Simulation summary

## adsorbate-free CoSi$_{2}$(111) cut to expose an intact Si-Co-Si sandwich layer, Br atom (in Br2Si; bonded to Si; one of 2 alike) of reacted SiBr4 (split into Br2Si (on Co and Si) and 2 × Br (on Co and Si)), adsorbate coverage of 0.91 per nm²
r²SCAN ΔSCF on r²SCAN+rVV10 geometries results
remark: not checked against measurements; other products may be lower
Br 3d5/2 binding energy shift relative to Br bonded to Si in gas-phase SiBr$_{4}$ (work function of the adsorbate-free surface added): -2.39 eV
Br 3d5/2 BE shift, initial-state part (adsorbate-free surface WF added, reference: Br bonded to Si in gas-phase SiBr$_{4}$): 0.00 eV
Br 3d5/2 BE shift due to final-state effects, referenced to Br bound to Si in SiBr$_{4}$ vapor (WF of the adsorbate-free surface added to the BE): -2.39 eV

## (60$\bar{6}$1) twin interface in WC-type TaN
r²SCAN + Landauer transport results
remark: this method missed its lab check on pure metals' clean boundaries; a lower structure may exist; sensitive to the cell, as the crystal has few channels
Sharvin-corrected specific resistance: 360 fΩ m²
⟨R⟩, average electron reflection probability: 92.6 %
Landauer conductance divided by cross-sectional area: 0.002570 ×10¹⁵ S/m²

## α-quartz GeO2 (P3121), Al on Ge's site next to F on O's site, charge 0, atom: F with 1 Ge at 1.82 Å and 1 Al at 1.87 Å, part of the defect
r2SCAN meta-GGA results
ground-state partial charge on fluorine from Bader analysis: -0.80 e

## GaAs (gallium(III) arsenide), titanium at an interstitial site, charge +2, spin 1, about C3v symmetry, nucleus: Ti with 4 Ga at 2.66 to 2.71 Å and 6 As at 2.79 to 2.87 Å, part of the defect and with the most spin
r²SCAN on HSE06 geometries results
remark: not checked against measurements
C$_{Q}$(⁴⁷Ti): 21.5 MHz

## monoclinic hafnia (P2$_{1}$/c), pair made of a sulfur dopant on an oxygen site and a zirconium dopant on a hafnium site, charge +1, spin 1/2, on the O site with 3 Hf at a mean 2.08 Å, about C1 symmetry, nucleus: Zr with 6 O at 2.04 to 2.23 Å and 1 S at 2.89 Å, part of the defect, 2.89 Å from the atom with the most spin
r²SCAN on HSE06 geometries results
remark: this charge is never the stable one; the isotropic part is numerically unsure by about 3 MHz; the isotropic part lacks core polarization; in a test radical the isotropic part was over 25% off the all-electron value
⁹¹Zr Fermi contact term A$_{iso}$: -3.69 MHz

## amorphous mixed oxide of indium, gallium and zinc in the atomic proportions 5:1:3, O atom (bonded to 3 In at 2.05 to 2.26 Å), defect-free, melt-quenched sample 5
r²SCAN with semicore states results
remark: such values missed their lab check; a learned potential made the glass
electric quadrupole coupling constant C_Q of the O-17 nucleus: 4.76 MHz

## (101) face of α-cristobalite (SiO$_{2}$) bearing 4.9 single silanols (≡Si–OH) per square nanometre, reaction O-Zr(C5H5)(NMe2)2* + NH3 → O-Zr(NH2)(NMe2)2* + CpH (co-reactant's ligand exchange; following O-H* + ZrCp(NMe2)3 → O-Zr(C5H5)(NMe2)2* + HNMe2; the grafted Zr is bonded to one O of the surface), 1.63 nm² surface cell
r²SCAN+rVV10 results
pre-reaction HOMO level of the slab relative to E$_{vac}$: -5.35 eV
E$_{LUMO}$ of the slab vs. vacuum (before the step): -1.30 eV
outward dipole change Δμ per cell (TS − initial surface): -0.32 e Å
Hirshfeld charge on the reacting Zr atom in the transition state: 1.00 e

## amorphous ternary oxide containing indium and zinc in a mole ratio of 2 to 1, O atom (bonded to 2 In and 2 Zn; 3.30 Å from the defect) at interstitial H (charge +1; as a hydroxyl; nearest metals In at 2.5 Å, In at 2.6 Å, Zn at 2.7 Å, In at 2.8 Å and Zn at 2.9 Å)
LAK on r²SCAN geometries results
remark: such values missed their lab check; a learned potential made the glass; the sign means little, as η is near 1
electric quadrupole coupling constant C_Q of the O-17 nucleus: 3.29 MHz

## the reaction Ni(CO)4* → Ni(CO)3* + CO* on Al-terminated NiAl(100)
RPBE//rev-vdW-DF2 results
remark: it probably has a faster way to split; no saddle, as the path falls straight to the products; the top lies below the separated reactants or products
proposed-path barrier height above the adsorbed initial state: -0.02 eV
top of the proposed energy profile, with the gas-phase reactant as the zero of energy: -0.60 eV

## W(110) with no preadsorbed species, band of the rock of CH3 bonded to N (the highest in wavenumber of 3 such; one mode per cell) at the reacting site after the step SiMe3(NMe2) → SiMe3* + NMe2*, 1.1 nm² supercell
DFT (PBEsol) results
remark: not checked against measurements; the product may have lower forms
surface-normal component of the infrared intensity per cell: 3.7 km/mol

## near-interface O vacancy complexed with 2 F atoms at a-SiO$_{2}$/β-Ga$_{2}$O$_{3}$($\bar{2}$01), 1.0 Å deep, β-Ga$_{2}$O$_{3}$ side of interface 1
r2SCAN meta-GGA results
remark: one site in one model; shallow levels aren't counted
stable charge across the gap of β-Ga2O3: 0.00 e

## bilayer of H-WSeTe (Se-W-Te from the bottom) in AbA BaB stacking, stacking notation starts at the bottom, capitals mark anions
rev-vdW-DF2 with spin-orbit coupling results
remark: not checked against measurements
computed bandgap energy: 0.52 eV

## polar orthorhombic (Pca21) ZrO2 with Ce on 6.25% of the cation sites, (001) film at +2% biaxial strain, one quasi-random Zr30Ce2O64 cell, uniform polarization reversal with oxygen crossing the cation planes, through Pbcm
r2SCAN meta-GGA results
remark: the same calculation in r2SCAN+rVV10 missed its lab check; real films switch at far lower fields
E$_{c}$ (intrinsic, max. path slope, forward): 14.3 MV/cm
intrinsic E$_{c}$ from the steepest slope of the path (backward): 14.3 MV/cm

## chlorine incorporated in place of oxygen in an amorphous oxide of In, Ga and Zn in the atomic ratio 4:2:3, O site, pre-defect bonds to In of 2.05/2.10/2.11 Å, E$_{F}$ = E$_{C}$, vs. ½Cl$_{2}$ and ½O$_{2}$
HSE06 (relaxed in HSE06) results
remark: a learned potential made the glass; not checked against measurements; one site in one model; includes a lasting rearrangement of the glass
energy of formation for charge state +1: 1.44 eV

## alpha-Al2O3 (R-3c), N on O's site next to Zn on Al's site, charge -1, spin 1/2, about C1 symmetry, nucleus: O with 4 Al at 1.85 to 1.99 Å, 2.63 Å from the atom with the most spin
r²SCAN on HSE06 geometries results
C$_{Q}$(¹⁷O): 2.18 MHz
Voronoi atomic spin population ρ: 0.037 electrons

## amorphous phase of La$_{2}$Hf$_{2}$O$_{7}$, reaction Hf-O + NH3 → Hf-NH2 + H-O of one molecule with one Hf-O bond, lowest identified by screening such bonds
r²SCAN+rVV10 results
remark: barely checked against measurements; a learned potential made the glass; probably about 0.2 eV too low, to judge by coupled cluster on molecules; the search is unsure in glasses with a metal; the attacked bond doesn't fully break; a higher saddle may lie on the way
barrier height ΔE‡ relative to the infinitely separated molecule and glass: 0.68 eV

## gaseous InBr3(NHMe2), name: tribromo(dimethylamine)indium
binary-encounter-Bethe (BEB) theory on G0W0 levels//ωB97X-D3(BJ) results
remark: not checked against measurements
electron-impact ionization rate constant (Maxwellian EEDF, T$_{e}$ = 2 eV): 8.3e-16 m³/s
electron-impact ionization rate constant (Maxwellian EEDF, T$_{e}$ = 3 eV): 6.6e-15 m³/s
electron-impact ionization rate constant (Maxwellian EEDF, T$_{e}$ = 5 eV): 4e-14 m³/s
electron-impact ionization rate constant (Maxwellian EEDF, T$_{e}$ = 10 eV): 1.9e-13 m³/s

## bare (111)-oriented platinum surface, surface Pt atom (bonded to 9 Pt, and to O of the adsorbate; 0.1 Å above the adsorbate-free surface's top heavy atom; one of 3 alike) beside adsorbed atomic O, adsorbate coverage of 0.94 per nm²
r²SCAN ΔSCF on r²SCAN+rVV10 geometries results
Pt 4f7/2 core-level binding energy relative to E$_{F}$ (calibrated against one experimental peak): 71.26 eV
Pt 4f7/2 relative binding energy (substrate line set to zero): 0.20 eV
Pt 4f7/2 initial-state shift vs. the substrate line: 0.06 eV
Pt 4f7/2 XPS shift due to final-state effects, measured from the substrate's own peak: 0.14 eV

## gas-phase ligand exchange via proton transfer AlH(CH$_{3}$)$_{2}$ + (CH$_{3}$)$_{3}$CNH$_{2}$ → Al((CH$_{3}$)$_{3}$CNH)(CH$_{3}$)$_{2}$ + H$_{2}$
ωB97M-V//ωB97X-D3(BJ) results
remark: this method missed its lab check on activation energies
Δ‡H at 298 K (singlet PES, referenced to separated reactants): 1.0 kJ/mol

## H_i near the a-HfO$_{2}$/a-Al$_{2}$O$_{3}$ interface, depth 1.0 Å in a-Al$_{2}$O$_{3}$ from interface 1, 1 O bonds at charge +1, 1 Al + 1 Hf bonds at charge -1, Fermi level at the a-HfO$_{2}$ valence-band maximum, referenced to H$_{2}$ molecules
HSE06 hybrid DFT results
remark: one site in one model; the H stays a proton, with its electrons on the stack's own atoms; not checked against measurements
formation energy for a defect charge of 0: 1.91 eV

## MgF2(110), ligand transfer F* + SOCl2 → Cl* + SOFCl, which hands Cl to a top Mg atom (originally bonded to 5 F), 1.58 nm² cell
HSE06-D3(BJ)//r²SCAN+rVV10 results
remark: not checked against measurements; the product has a lower form
overall reaction energy, separated reactants to separated products: 1.03 eV
E$_{des}$ of the gaseous product: 1.03 eV

## atomically adsorbed chlorine on N-covered Mo$_{3}$Si(110) (Si-terminated, initial N coverage 14.8 per nm²), 1.35 nm² surface supercell
rev-vdW-DF2 results
remark: the surface itself rearranges; the layer rearranges into a lower form than its reference; the layer has a lower arrangement that the search missed; may include a further rebuilding of the surface
Bader net charge Q$_{ads}$: -0.72 e
work function change upon adsorption, ΔΦ: 0.11 eV
wavenumber of the stiffest harmonic adsorbate mode: 316 cm^-1

## amorphous InGaZnO4 of low density (5.53 g/cm³), O atom (neighbours Zn at 1.96 Å (which has 4 O), In at 2.05 Å (6 O), In at 2.07 Å (6 O)), defect-free, quenched sample 8, 1 eV broadening, energy scale calibrated to ZnO's measured peak
LAK with a full core hole on r²SCAN geometries results
remark: such values missed their lab check; a learned potential made the glass
O K-edge absorption onset at a cross section of 0.25 Mb: 531.24 eV
absorption-weighted mean photon energy ⟨E⟩ at the O K edge from 528 to 548 eV: 538.21 eV
E$_{peak}$ (O K-edge XAS, peak 1 of 3): 533.5 eV
O K-edge photoabsorption peak location (no. 2 of 3): 538.1 eV
O K-edge absorption peak energy (3rd of 3 peaks): 540.4 eV

## MoSi$_{2}$ (molybdenum disilicide) (I4/mmm), V_Mo–P complex, phosphorus with 7 Si and 1 Mo in its coordination shell
r2SCAN meta-GGA results
lowest of the three local vibrational mode energies of P (host atoms fixed): 34 meV
second-lowest of the three local vibrational mode energies of P (host atoms fixed): 35 meV
highest vibrational mode energy ħω of P (host atoms fixed): 41 meV

## cubic yttria, tin dopant on an yttrium site, 6-fold O-coordinated Y site, mean distance 2.28 Å, total magnetic moment 1 μB for q = 0 and 0 μB for q = -1
HISS results
remark: one charge is never the lowest (negative U); the host also self-traps holes; such values missed their lab check
emission FWHM at 0 K for hole capture in charge state -1: 0.59 eV

## beryllium-doped 4H-SiC (P6_3mc) with [Be_Si] = 7.6×10²⁰ cm⁻³ (1.56% of that sublattice), periodic supercell, dopant charge state q = 0, h site next to 4 C, undoped r2SCAN cell parameters, site point group 3m, SOC not included
TASK on r²SCAN geometries results
remark: not checked against measurements; another form is close in energy, and other methods may prefer it; its carriers are neither clearly free nor bound; the valence band edge is ill-defined
change in energy with doping of the lowest level split from the top of the valence band, for minority spin: -0.175 eV
share of the valence-band-edge spectral weight in its lowest-energy split component (minority spin): 48 %
shift of the second-lowest minority-spin VBM-derived level upon doping: 0.338 eV
2nd-lowest E$_{v}$ sublevel spectral weight (minority spin): 51 %

## scission of the Si-N bond of SiF$_{3}$-NHSiH$_{3}$ (a Si3N4 model cluster) by OH⁻ in aqueous solution, associative pathway, 2 additional explicit waters, etchant concentration 1 mol/L
ωB97M-V/SMD//B3LYP-D4 results
remark: this method missed its lab check
electronic energy of the reactant complex relative to the isolated reactants: -64.0 kJ/mol
E$_{elec}$ rel. to isolated reactants (TS1, Si-O formation/H transfer): -33.2 kJ/mol
electronic energy ΔE of the first intermediate (an adduct) with the separated reactants as zero: -159.4 kJ/mol
second-step (H transfer) transition-state electronic energy relative to the reactants at infinite separation: -82.7 kJ/mol
electronic energy of the addition intermediate Int2 relative to the separated-reactant asymptote: -89.7 kJ/mol
electronic energy of transition state 3, where the silicon–nitrogen bond breaks and hydrogen is transferred, relative to infinitely separated reactants: -89.4 kJ/mol

## amorphous In-Zn oxide (In:Zn = 1:5), O atom (bonded to 4 Zn; 2.98 Å from the defect) at interstitial H (charge +1; as a hydroxyl; nearest metals Zn at 2.3 Å, Zn at 2.4 Å, Zn at 2.5 Å, Zn at 2.6 Å and Zn at 3.1 Å)
LAK on r²SCAN geometries results
remark: such values missed their lab check; a learned potential made the glass
electric quadrupole coupling constant C_Q of the O-17 nucleus: 2.48 MHz

## WS$_{2}$ (tungsten disulphide), recoil event initiated on the tungsten sublattice, 2H, bonded to 6 S, 150 atoms at 0 K, r2SCAN+rVV10 lattice, kick [-1 0.52 0.48 0.11], 36° off bond, 0.9 Å impact parameter with the W atom 3.0 Å ahead
r²SCAN molecular dynamics results
maximum PKA displacement at a recoil energy of 6.91 eV: 0.86 Å
maximum PKA displacement at a recoil energy of 11.9 eV: 1.19 Å
maximum PKA displacement at a recoil energy of 17.2 eV: 1.76 Å
maximum PKA displacement at a recoil energy of 20.6 eV: 1.91 Å
maximum PKA displacement at a recoil energy of 24.8 eV: 2.08 Å
maximum PKA displacement at a recoil energy of 29.7 eV: 2.41 Å

## CH$_{3}$CHCH$_{2}$ adsorbed on Si-terminated IrSi(011) (axes b < a < c) with 5.1 Cl per nm² adsorbed beforehand, 1.57 nm² surface supercell
rev-vdW-DF2 results
Bader net charge Q$_{ads}$: -0.60 e
work function change upon adsorption, ΔΦ: -0.27 eV
wavenumber of the stiffest harmonic adsorbate mode: 3026 cm^-1

## a regular Al-Sn bond near the interface of amorphous Al2O3 on SnO(001), 0.7 Å into the SnO from interface 1, total charge 0, reaction: Al-Sn + NH3 → Al-NH2 + H-Sn
HSE06+D3(BJ) results
remark: one path at one site in one model; may include a change elsewhere in the stack; not checked against measurements
activation barrier in the forward direction: 2.73 eV
reverse barrier: 1.61 eV
energy difference between final and initial states, E$_{f}$ − E$_{i}$: 1.12 eV

## clean (10$\bar{1}$0) facet of GaN, ordered monolayer of the carboxylic acid C7H5F9O2 (R-COOH → RCOO* + H*, R = 1H,1H,2H,2H-perfluorohexyl, H* on a surface anion), Γ = 2.43 molecules nm⁻², 2/cell
optB88-vdW on rev-vdW-DF2 geometries results
remark: not checked against measurements
reaction energy per molecule relative to the uncoated surface and gas-phase molecules (negative = favorable): -4.25 eV